r²SCAN predicts that CaPdF4 [I4/mcm] has a magnetic moment of 0.00 Bohr magnetons per atom.

r²SCAN gives rubidium auride [Pm-3m] a magnetic moment of 0.00 Bohr magnetons per atom.

HSE06+D3 gives ordered Hg0.8Cd0.2S [R3m] a magnetic moment of 0.00 Bohr magnetons per atom.

r²SCAN predicts that Mo3N3H [P321] has a magnetic moment of 0.00 Bohr magnetons per atom.

r2SCAN+rVV10 predicts that Pd8Au7In3 [Amm2] has a magnetic moment of 0.00 Bohr magnetons per atom.

HSE06 predicts that Cs3Ge3As [R3m] has a magnetic moment of 0.00 Bohr magnetons per atom.

r2SCAN+D4 gives Ta3Nb2O11ClF [Pmmn] a magnetic moment of 0.00 Bohr magnetons per atom.

PBEsol predicts that V46PbBi [P4/mmm] has a magnetic moment of 0.00 Bohr magnetons per atom.